Computed values

DFT (PBEsol) run on a-SiO2 (4.1 OH/nm²), band of the bend of OH bonded to Si (mixed with the motion of the slab's own bonds; the higher in wavenumber of 2 such; one mode per cell) at the reacting site before the step O-H* + Si(nPr)Cl3 → O-Si(nPr)Cl2* + HCl, slab model with a cell area of 1.5 nm² (remark: not checked against measurements; one small patch, and a learned potential made the glass; less sure, as it couples to atoms that were held; rough, from few k-points) finished: IR intensity per cell summed over both in-plane directions = 280 km/mol